Calculations on titanium monosilicide (#65) (under biaxial strain of -1.2% in the (100) plane) with PBEsol yield a d$_{max}$ from Si to its first coordination shell of 2.766 Å and a strain along the (100) plane normal of 1.486 %.

With PBE, we obtain for HfSi$_{2}$O$_{6}$ (#21) a d$_{max}$ from Si to its first coordination shell of 1.631 Å.

With r2SCAN, we obtain for BaSi$_{6}$N$_{8}$ (#44) (under biaxial strain of +0.5% in the (100) plane) a d$_{max}$ from Si to its first coordination shell of 1.766 Å and a strain along the (100) plane normal of -0.300 %.

With PBEsol, we obtain for orthorhombic magnesium silicon nitride (under biaxial strain of -2% in the (100) plane) a d$_{max}$ from Si to its first coordination shell of 1.762 Å and a strain along the (100) plane normal of 1.520 %.